Simulation summary

| formula | symmetry | theory | hole mass (harmonic mean over directions) [m_e] |
|---|---|---|---|
| InAl2P2As | I-4m2 | LDA | 0.247 |